DFT results

We ran HSE on the (110) surface plane of Zn₃Pd₂Ti in P4mm, no. 99 (slab thickness = 4.5 Å) and found that its work function is 4.36 eV.

When RuTaSi in Pnma, no. 62 is calculated with GGA-PBEsol, the volume is 14.4 Å³/atom.